DFT-HSE06 run on SrCa3O4 (Pm-3m) (remark: the crystal is unstable) finished: −ΔE_rxn with H2O(s) = 1.04 eV per molecule
r2SCAN+U run on GaCrO3 (R-3) (remark: the crystal is unstable) finished: −ΔE_rxn with H2O(s) = 0.28 eV per molecule